DFT-r2SCAN gives cubic TaFe4Cu (space group F-43m) a ΔHf of 0.1 eV per atom.
DFT-r2SCAN predicts that monoclinic La4Cu2Sn5 (space group C2/m) has a ΔHf of -0.7 eV per atom.
DFT-r2SCAN predicts that orthorhombic Dy2CuGe6 (space group Amm2) has a ΔHf of -0.4 eV per atom.
DFT-r2SCAN predicts that monoclinic LiSr2RuN4 (space group P2_1/m) has a ΔHf of -0.6 eV per atom.
DFT-r2SCAN gives tetragonal Ti2WSn (space group P4/mmm) a ΔHf of -0.2 eV per atom.
r2SCAN+rVV10 gives monoclinic RbK5Te3 (space group C2/c) a ΔHf of -1.2 eV per atom.
DFT-r2SCAN gives monoclinic TaNi2Pt8 (space group C2/m) a ΔHf of -0.3 eV per atom.
r2SCAN+rVV10 predicts that dry ice (CO2) has a ΔHf of -1.4 eV per atom.
DFT-r2SCAN gives Mg3AgAu (space group Pm-3m) a ΔHf of -0.3 eV per atom.
r2SCAN+rVV10 gives monoclinic Au2SeCl6 (space group C2/c) a ΔHf of -0.4 eV per atom.
DFT-r2SCAN predicts that monoclinic NiRh6Ga (space group C2/m) has a ΔHf of -0.2 eV per atom.
DFT-r2SCAN predicts that tetragonal SrNiSn3 (space group I4mm) has a ΔHf of -0.4 eV per atom.
DFT-r2SCAN gives orthorhombic Ca2ZrRh3 (space group Cmmm) a ΔHf of -0.6 eV per atom.
DFT-r2SCAN predicts that ErCuW2O8 (space group P-1) has a ΔHf of -2.5 eV per atom.
DFT-r2SCAN gives tetragonal CaScZrIr2 (space group I-4m2) a ΔHf of -0.8 eV per atom.
DFT-r2SCAN gives melilite-type Ca2MgGe2O7 a ΔHf of -2.6 eV per atom.
DFT-r2SCAN predicts that monoclinic Cu2NiAlS4 (space group C2) has a ΔHf of -0.7 eV per atom.
DFT-r2SCAN predicts that orthorhombic Ca3Pd4As4 (space group Pmmm) has a ΔHf of -1.0 eV per atom.
r2SCAN+U gives MnCr2Ti3(PO4)6 (space group P1) a ΔHf of -2.6 eV per atom.
DFT-r2SCAN predicts that orthorhombic YMgCu2 (space group Amm2) has a ΔHf of -0.1 eV per atom.
r2SCAN+rVV10 gives C19H16N2O2S (space group P-1) a ΔHf of -0.1 eV per atom.
DFT-r2SCAN predicts that Y2Cu2Te (space group P-6m2) has a ΔHf of -0.8 eV per atom.
DFT-r2SCAN predicts that hexagonal Mg14NbZn (space group P-6m2) has a ΔHf of 0.1 eV per atom.
DFT-r2SCAN predicts that tetragonal KBC4N4 (space group I4_1/a) has a ΔHf of 0.0 eV per atom.